Simulation summary

At the DFT-PBE level, a thin film exposing the (001) face of YbSi (approx. thickness 8 Å, Sb instead of the outermost Si) shows a work function of 3.06 eV.